{"formula": "ordered Hg0.75Cd0.25S", "sg": "Pmn2_1", "case": "Li-on-Cd substitution", "xc": "DD-RSH-CAM", "transition level above valence band (+1/-1) [eV]": 0.49, "transition level below conduction band (+1/-1) [eV]": 0.63}
{"formula": "BaCa2MgSi2O8", "sg": "P-3", "case": "H at an interstitial site", "xc": "DFT-HSE06", "transition level above valence band (+1/-1) [eV]": 4.62, "transition level below conduction band (+1/-1) [eV]": 2.31}
{"formula": "Ag2MgSnS4", "sg": "I-4", "case": "Sn vacancy", "xc": "DFT-HSE06", "transition level above valence band (+2/-1) [eV]": 0.99, "transition level below conduction band (+2/-1) [eV]": 0.93, "transition level above valence band (-1/-2) [eV]": 1.37, "transition level below conduction band (-1/-2) [eV]": 0.55}
{"formula": "PdGeS3", "sg": "C2/m", "case": "Pd antisite on the Ge site", "xc": "DFT-HSE06", "transition level above valence band (+1/0) [eV]": 0.09, "transition level below conduction band (+1/0) [eV]": 2.13, "transition level above valence band (0/-1) [eV]": 0.96, "transition level below conduction band (0/-1) [eV]": 1.26, "transition level above valence band (-1/-2) [eV]": 1.94, "transition level below conduction band (-1/-2) [eV]": 0.29}
{"formula": "dehydroxylated pyrophyllite (Al2Si4O11)", "case": "Al antisite on the Si site, lattice site 2i, frac. coords [0.41, 0.14, 0.3]", "xc": "DD-RSH-CAM", "remark": "further charges may be stable", "transition level above valence band (0/-1) [eV]": 3.17, "transition level below conduction band (0/-1) [eV]": 5.96}
{"formula": "Zn3BeS4", "sg": "I-42m", "case": "Zn antisite on the S site", "xc": "DFT-HSE06", "transition level above valence band (+2/+1) [eV]": 1.99, "transition level below conduction band (+2/+1) [eV]": 2.01, "transition level above valence band (+1/0) [eV]": 2.22, "transition level below conduction band (+1/0) [eV]": 1.78, "transition level above valence band (0/-1) [eV]": 2.97, "transition level below conduction band (0/-1) [eV]": 1.03}
{"formula": "Heusler Fe2TiSi", "case": "P-on-Si substitution", "xc": "r²SCAN with HSE06 band edges", "transition level above valence band (+1/0) [eV]": 1.92, "transition level below conduction band (+1/0) [eV]": 0.01}
{"formula": "anti-ReO3 tricopper nitride", "case": "Mg-on-Cu substitution", "xc": "r²SCAN with HSE06 band edges", "transition level above valence band (+1/0) [eV]": 0.85, "transition level below conduction band (+1/0) [eV]": 0.02}
{"formula": "ScAl3C3", "sg": "P6_3/mmc", "case": "B-on-C substitution, Wyckoff 4f, x = 1/3, y = 2/3, z = 0.09", "xc": "r²SCAN with HSE06 band edges", "transition level above valence band (0/-1) [eV]": 0.04, "transition level below conduction band (0/-1) [eV]": 0.71}
{"formula": "Al2Si2O7", "sg": "C2/c", "case": "B-on-Si substitution", "xc": "DFT-HSE06", "remark": "further charges may be stable", "transition level above valence band (0/-1) [eV]": 1.72, "transition level below conduction band (0/-1) [eV]": 5.46}
{"formula": "Te2SO7", "sg": "Pmn2_1", "case": "O self-interstitial", "xc": "r²SCAN+rVV10 with HSE06 band edges", "remark": "further charges may be stable", "transition level above valence band (+1/0) [eV]": 1.28, "transition level below conduction band (+1/0) [eV]": 3.68, "transition level above valence band (0/-2) [eV]": 1.86, "transition level below conduction band (0/-2) [eV]": 3.10}
{"formula": "Ru3Al2Si3", "sg": "P-1", "case": "Ru self-interstitial", "xc": "DFT-HSE06", "remark": "further charges may be stable", "transition level above valence band (+1/0) [eV]": 0.04, "transition level below conduction band (+1/0) [eV]": 0.56, "transition level above valence band (0/-1) [eV]": 0.25, "transition level below conduction band (0/-1) [eV]": 0.35}
{"formula": "o-trizirconium tetranitride", "case": "Li at an interstitial site", "xc": "DFT-HSE06", "transition level above valence band (+1/0) [eV]": 1.98, "transition level below conduction band (+1/0) [eV]": 0.00}
{"formula": "chalcopyrite cadmium tin diphosphide", "case": "P vacancy", "xc": "DFT-HSE06", "transition level above valence band (+1/0) [eV]": 0.60, "transition level below conduction band (+1/0) [eV]": 0.60, "transition level above valence band (0/-1) [eV]": 0.87, "transition level below conduction band (0/-1) [eV]": 0.33}
{"formula": "La2MgTiO6", "sg": "P21/c", "case": "Zr on La's site", "xc": "DFT-HSE06", "remark": "further charges may be stable", "transition level above valence band (+1/0) [eV]": 3.96, "transition level below conduction band (+1/0) [eV]": 0.98}
{"formula": "Sc3InS6", "sg": "R3", "case": "Sc vacancy, site 3a at 0 0 0", "xc": "r²SCAN with HSE06 band edges", "remark": "further charges may be stable", "transition level above valence band (+3/+1) [eV]": 0.59, "transition level below conduction band (+3/+1) [eV]": 1.81, "transition level above valence band (+1/-3) [eV]": 1.04, "transition level below conduction band (+1/-3) [eV]": 1.36}
{"formula": "AgZn2AlSe4", "sg": "I-42m", "case": "Sr-on-Ag substitution", "xc": "DFT-HSE06", "transition level above valence band (+1/0) [eV]": 2.19, "transition level below conduction band (+1/0) [eV]": 0.03}
{"formula": "pyrope (Mg3Al2Si3O12)", "case": "Li-on-Mg substitution", "xc": "DD-RSH-CAM", "remark": "further charges may be stable", "transition level above valence band (0/-1) [eV]": 2.36, "transition level below conduction band (0/-1) [eV]": 6.88}
{"formula": "α-quartz silicon(IV) oxide", "case": "Zr-on-Si substitution complexed with a S-on-O substitution", "xc": "DFT-HSE06", "remark": "some electrons of S_O–Zr_Si(-2) may be the host's own", "transition level above valence band (-1/-2) [eV]": 7.09, "transition level below conduction band (-1/-2) [eV]": 0.69}
{"formula": "bixbyite In2O3", "sg": "Ia-3", "case": "Hf on In's site next to Zn on In's site", "xc": "DFT-HSE06", "transition level above valence band (+1/0) [eV]": 0.47, "transition level below conduction band (+1/0) [eV]": 2.13}
{"formula": "MgZnSe2", "sg": "P3m1", "case": "Se on Zn's site", "xc": "DFT-HSE06", "transition level above valence band (+2/+1) [eV]": 0.31, "transition level below conduction band (+2/+1) [eV]": 2.46, "transition level above valence band (+1/0) [eV]": 0.69, "transition level below conduction band (+1/0) [eV]": 2.08, "transition level above valence band (0/-2) [eV]": 2.02, "transition level below conduction band (0/-2) [eV]": 0.75}
{"formula": "monoclinic gallium sesquioxide", "case": "Si-on-Ga substitution complexed with a N-on-O substitution", "xc": "PBE0", "remark": "N_O–Si_Ga(+5) is lower with its parts further apart; N_O–Si_Ga(+5) has rearranged away from the named sites; the host may rearrange around N_O–Si_Ga(+5); N_O–Si_Ga(+5) may not be converged", "transition level above valence band (+5/+2) [eV]": 1.15}
{"formula": "elemental silicon (Si)", "case": "N-vacancy complex", "xc": "DFT-r2SCAN", "transition level above valence band (+1/0) [eV]": 0.06, "transition level above valence band (0/-1) [eV]": 0.54}
{"formula": "Y4Ga2O9", "sg": "P21/c", "case": "Y on Ga's site, site 4e at 0.09 0.67 0.39", "xc": "DD-RSH-CAM", "transition level above valence band (0/-2) [eV]": 5.86, "transition level below conduction band (0/-2) [eV]": 1.03}